Simulation summary

Nb$_2$CoRh$_5$ in I4/mmm, tetragonal / r²SCAN / volume 14.1 Å³/atom
LiRhSe2 in P-3m1 / RPA@r²SCAN / formation energy -0.84 eV/atom
Ga$_3$AlN$_2$SbP in Cm, monoclinic / HISS (remark: doubtful: the cell isn't fully relaxed) / density of states within about 0.4 eV of the Fermi level 0.162 states/eV per atom / energy of mixing from Ga3AlN2P2 and Ga3AlN2Sb2 in the Cmm2 structure 106.0 meV/atom
ordered Cs$_{0.6}$Li$_{0.4}$I in Imm2, orthorhombic / GGA-PBEsol / static dielectric constant 7.8
Zr$_3$Sc$_2$Zn in P4/mmm, tetragonal / PET-OMAD-S (machine-learned potential) / formation energy -0.08 eV/atom
PdSnIn2 in Cmmm / HSE06 / calculated band gap 0.00 eV
Sr$_2$Li$_2$SSeF$_2$ in P4mm, tetragonal / AM05 / electron effective mass 0.51 m_e
Cs$_2$CoS$_2$F in P-3m1, trigonal, +0.75% uniaxial strain parallel to [0001] / PBEsol+DMFT / largest lasting moment of a d shell in the paramagnet 0.043 μB / largest instantaneous moment of a d shell 1.317 μB
In$_4$P$_2$AsSb in I-4, tetragonal / GGA-PBEsol / elastic constant C44 36.32 GPa / Poisson's ratio (Hill average) 0.293 / Vickers hardness (empirical estimate) 4.104 GPa / longitudinal speed of sound in a polycrystal 4.189 km/s / transverse speed of sound in a polycrystal 2.268 km/s / elastic Debye temperature 247.6 K
CaAu$_2$GaGe in I4mm, tetragonal / LDA / formation energy -0.55 eV/atom
KGaH$_4$ in F-43m, cubic / r²SCAN / static dielectric constant 6.2
PbAs$_2$O$_6$ in P-31m, trigonal / HSE06 / calculated band gap 3.55 eV
Mg$_2$Zn$_3$CdS$_2$Se$_4$ in P1, triclinic, biaxially strained by -1.5% in the (100) plane / HSE06 / calculated band gap 2.85 eV
TaNb$_2$Cr$_2$Mo in Cmmm, orthorhombic, biaxially strained by -2.4% in the (010) plane / HSE06 / calculated band gap 0.00 eV
YGe$_2$NbO$_8$ in I-4, tetragonal / CAM-B3LYP / elastic constant C33 283.0 GPa / elastic constant C44 70.90 GPa / Poisson's ratio (Hill average) 0.314 / longitudinal speed of sound in a polycrystal 7.586 km/s / transverse speed of sound in a polycrystal 3.950 km/s / elastic Debye temperature 599.7 K
Ta$_4$C$_2$PS in P-6m2, hexagonal / r²SCAN+SOC / volume 13.6 Å³/atom